compound	space group	theory	worst-axis ρ_0λ [×10⁻¹⁶ Ω m²]
hexagonal YRuP	P-62m	r2SCAN	140